Computed values

orthorhombic ordered Ta0.5Nb0.5O2 [No. 65] was studied in DFT (PBE), where its average DOS within approximately ±0.2 eV of the Fermi level equals 0.475 states/eV per atom.

Within DFT-LDA, rutile molybdenum dioxide (uniaxial [110] strain of -1%) is found to have an average DOS within approximately ±0.2 eV of the Fermi level of 0.745 states/eV per atom, a spin polarisation in the vicinity of the Fermi level of 25.37 % and a maximum local spin moment of 1.358 μB.

trigonal CrTiNbN3 [No. 156] (biaxial ε_∥ = +2%, (11-20) plane) was studied in DFT (PBEsol), where its average DOS within approximately ±0.2 eV of the Fermi level equals 0.409 states/eV per atom, its spin polarisation in the vicinity of the Fermi level equals -7.42 %, its maximum local spin moment equals 2.323 μB, its strain-induced change in total energy equals 12.05 meV atom⁻¹ and its average in-plane normal stress (+ tensile, − compressive) equals 10.14 GPa.

tetragonal Pb2TiRuO6 [No. 87] (uniaxial [001] strain of -1.6%) was studied in DFT (PBEsol), where its average DOS within approximately ±0.2 eV of the Fermi level equals 0.329 states/eV per atom, its spin polarisation in the vicinity of the Fermi level equals -43.71 %, its maximum local spin moment equals 1.291 μB, its strain-induced change in total energy equals 2.395 meV atom⁻¹ and its uniaxial stress (+ tensile, − compressive) equals -3.750 GPa.

monoclinic PtPd5Ge2Si [No. 6] was studied in DFT (PBEsol), where its average DOS within approximately ±0.2 eV of the Fermi level equals 0.221 states/eV per atom.

monoclinic PtPd2Cd [No. 12] was studied in rSCAN, where its average DOS within approximately ±0.2 eV of the Fermi level equals 0.785 states/eV per atom and its mean Fermi speed equals 3.532 10⁵ m/s.

Within rev-vdW-DF2, hexagonal vanadium disilicide (uniaxial [11-20] strain of -1.5%) is found to have an average DOS within approximately ±0.2 eV of the Fermi level of 0.587 states/eV per atom.

Within DFT (PBEsol), cubic Ag3Sb [No. 221] (under 10 GPa pressure) is found to have an average DOS within approximately ±0.2 eV of the Fermi level of 0.273 states/eV per atom.